First-principles data

amorphous oxide with a metal composition of In:Ga:Zn = 2:3:1, O atom (bonded to 2 In and 1 Ga; 3.09 Å from the defect) at an O vacancy with one H 2.9 Å away (charge -1; as H on metal; the missing O was bonded to 2 In and 2 Ga; the metals nearest to the vacant site are Zn at 0.9 Å, In at 2.2 Å, In at 2.4 Å, Ga at 2.6 Å and Zn at 3.4 Å) by HSE06 on r2SCAN geometries (remark: such values missed their lab check; a learned potential made the glass; metals trap two of the electrons, and in HSE06 such forms are almost never as stable as charge +1) -> ¹⁷O NMR quadrupolar coupling parameter C_Q 5.23 MHz
bare Si0.5Ge0.5(100) slab with surface dimers buckled in a p(2 × 2) pattern, Si atom (in SiH3; bonded to 3 H, and to Si of the surface) of reacted Si2H6 (split into SiH3 (on Si) and SiH3 (on Ge)), coverage 0.82 per nm² by PBEsol ΔSCF on r2SCAN+rVV10 geometries (remark: not checked against measurements; one random arrangement of the alloy; other products may be lower) -> Si 2p3/2 binding energy shift relative to Si bonded to 3 H and Si in gas-phase Si2H6 -1.85 eV
Mo atom dissolved interstitially in amorphous Y2O3, mean over cells' lowest sites by HSE06 on r2SCAN geometries (remark: not checked against measurements; a learned potential made the glass; an electronic state is unsure) -> trap level E_t − E_v (3+/2+) 3.63 eV, trap level E_t − E_v (2+/+) 3.70 eV
CH3NH2* → CH2NH2* + H*, Al/Cu-terminated η2-CuAl(001), axes b < c < a by optB88-vdW//rev-vdW-DF2 (remark: not checked against measurements) -> surface reaction energy ΔE, each adsorbate in its own cell -0.19 eV
free-standing (100)-cut membrane of rutile-structured SnO2 (P42/mnm) comprising 6 cationic layers, 2×1 cell, with 3 HF taken up on each face per 30 Å² cell by one-shot HSE06 on r2SCAN+rVV10 orbitals and geometries (remark: not checked against measurements; some molecules are loosely bound and turn easily; sensitive to the arrangement of H; the k-mesh can miss a band edge) -> IP (average of both sides) 9.75 eV, mean of the top- and bottom-surface EAs 6.41 eV, calculated E_g (counting any surface states) 3.33 eV
Zn_4 cluster on the clean TiC(100) surface, lowest form found, unreacted with the surface by PBEsol (remark: the same calculation in r2SCAN+rVV10 missed its lab check) -> −E_form per atom of the adsorbed cluster, relative to isolated adatoms (positive = stable) 0.83 eV, reaction energy for cluster(N) → cluster(N−1) + isolated adatom, all adsorbed 1.25 eV, formation energy per metal atom (reference: bulk metal) 0.37 eV, mean adsorption energy per atom relative to free atoms (positive = exothermic) 1.21 eV, energy cost of dividing into two surface-bound clusters with 2 and 2 atoms 1.33 eV
zinc-blende ZnS (F-43m), substitutional nickel impurity at the zinc site, in its lowest form at each charge by r2SCAN (remark: not checked against measurements) -> relaxation volume in charge state 0 -2.9 Å3, dE_f/dε for biaxial strain in the (001) plane, tension positive, q = 0 12 meV/%, lowest slope of formation energy vs. tensile strain among defect orientations, uniaxial stress along [110], charge 0 -3 meV/%, dE_f/dε for uniaxial stress ∥ [110] (ε > 0 in tension, q = 0, max. over orientations) 15 meV/%
triclinic ordered GeSe0.75S0.25 (P-1), substitutional nitrogen impurity at the selenium site, an ordered alloy, on the 2i site with 3 Ge neighbours at a mean 2.56 Å by r2SCAN+rVV10 with HSE06 band edges (remark: a further charge may be stable; this method missed its lab check) -> highest stable defect charge state 0.00 e, lower end of the stable charge-state range -1 e